At the ωB97X-D3(BJ) level, gaseous W(CO)5(py) (name: pentacarbonyl(pyridine)tungsten) shows a zero-point vibrational energy of 3.631 eV.
According to ωB97X-D3(BJ), gaseous Fe(C2Me2)(CO)4⁻ (doublet, in loosely held pieces, anion of: (2-butyne)tetracarbonyliron) has a zero-point vibrational energy of 3.221 eV.
According to ωB97X-D3(BJ), gaseous Ti(OMe)3(OSiMe3)⁻ (doublet, anion of: trimethoxo(trimethylsiloxo)titanium) has a zero-point vibrational energy of 6.483 eV.
According to ωB97X-D3(BJ), gaseous P(iPr)3⁺ (doublet, cation of: triisopropylphosphine) has a zero-point vibrational energy of 7.797 eV.
At the ωB97X-D3(BJ) level, gaseous Pt(OH)(hfac)⁺ (doublet, cation of: (hexafluoroacetylacetonato)(hydroxo)platinum) shows a zero-point vibrational energy of 2.244 eV.
At the ωB97X-D3(BJ) level, gaseous SbCl3(NMe3)⁺ (doublet, in loosely held pieces, cation of: trichloro(trimethylamine)antimony) shows a zero-point vibrational energy of 3.381 eV.
At the ωB97X-D3(BJ) level, gaseous CoCp(CO)(OH2)⁺ (doublet, cation of: aqua(carbonyl)(cyclopentadienyl)cobalt) shows a zero-point vibrational energy of 3.226 eV.
At the ωB97X-D3(BJ) level, gaseous Pd(NH2)(acac)⁺ (doublet, cation of: (acetylacetonato)(amido)palladium) shows a zero-point vibrational energy of 3.789 eV.
At the ωB97X-D3(BJ) level, gaseous SeCl(NiPr2)⁻ (doublet, in loosely held pieces, anion of: chloro(diisopropylamido)selenium) shows a zero-point vibrational energy of 5.362 eV.
At the ωB97X-D3(BJ) level, gaseous SbMe2(OiPr)⁻ (doublet, anion of: isopropoxodimethylantimony) (remark: the ion is at best metastable) shows a zero-point vibrational energy of 4.581 eV.